Within r2SCAN meta-GGA, the (211) surface of La3Te4 (I-43d) is found to have a meta-GGA (r2SCAN) adsorption energy for *H of -0.60 eV.

Ni7B3 (#186) (temperature: 300) was studied in self-consistent phonons (a learned potential corrected by r2SCAN, on DFT's structure as the potential relaxed it when warm), where its SCPH lowest static phonon frequency of the superlattice at 300 K with an interatomic potential corrected to the r2SCAN level equals 56 1/cm, its SCPH static frequency of the lowest cell-doubling phonon at 300 K with an r2SCAN-corrected MLIP equals 61 1/cm, its lowest static optical phonon frequency at Γ (SCPH, r²SCAN-corrected potential, 300 K) equals 56 1/cm, its anharmonicity measure σ including zero-point motion at 300 K from SCPH with an r2SCAN-corrected potential equals 0.24, its SCPH volume V at T = 300 K with an interatomic potential corrected to the r2SCAN level equals 9.04 Å3/atom and its vibrational free energy at 300 K from SCPH with an r2SCAN-corrected potential equals 23.6 meV atom⁻¹.

Within r2SCAN meta-GGA, La3PBr3 (#214) is found to have a B_0 of 35 GPa.

KGaTe2 (#122) was studied in r2SCAN meta-GGA, where its formation enthalpy equals -0.8 eV/atom.

The (10-10) facet of Mn3Ir (#194) was studied in r2SCAN meta-GGA, where its workfunction equals 4.3 eV.

Within r2SCAN meta-GGA, Mg3ZnS4 (#215) is found to have a B_0 of 64 GPa.

CaSn3Te4 (R-3m) was studied in r2SCAN+rVV10, where its volume equals 32 Å3/atom.

Within G₀W₀@r2SCAN, huntite-type TbGa3(BO3)4 (start: r²SCAN, carriers: electrons) (remark: without spin-orbit coupling) is found to have a minimum eigenvalue of the G0W0 electron effective mass tensor of 0.38 m_e, a m_e* (G0W0, heaviest direction) of 0.40 m_e, an assured DOS mass m_d* for electrons from G₀W₀ of 0.37 m_e, an electron Fermi-surface complexity factor from one-shot GW of 1 and an assured electron complexity factor (G0W0) of 1.

The (201) surface of BiPtTe (P213) was studied in r2SCAN meta-GGA, where its workfunction equals 4.7 eV.

Within r2SCAN meta-GGA, Ag24RuP23S24 (#8) is found to have a volume of 21 Å3/atom.

Within r2SCAN meta-GGA, CaHoGaO4 (#62) is found to have a volume of 14 Å3/atom.

Within r2SCAN meta-GGA, Al31HfO48 (#146) is found to have a G of 152 GPa and a Young's modulus of 380 GPa.

The (201) surface of Er3Zn7Ga4 (C2/m) was studied in r2SCAN meta-GGA, where its surface energy equals 1.3 J m⁻².

Within r2SCAN+rVV10, the (001) facet of AlSn16(BF4)7F28 (#8) is found to have a surface energy of 0.2 J m⁻².

CaWO4 (#13) was studied in HSE06 hybrid DFT, where its calculated smallest direct band-gap energy E_g,dir equals 5.30 eV, its calculated SOC-corrected band gap equals 5.06 eV, its crystal density equals 6.16 g/cm^3 and its energy above the lowest-energy combination of other phases equals 26 meV atom⁻¹. In the lab, CaWO4 (scheelite, I41/a) shows a density of 6.119 g/cm³ (single crystal, 298 K).

The (111) surface of Li2PdSb (F-43m) was studied in r2SCAN meta-GGA (remark: on the second side of (111), with the saddle 0.28 eV below the gas), where its H2O dissociation barrier starting from the gas-phase molecule at the r2SCAN level equals 0.00 eV.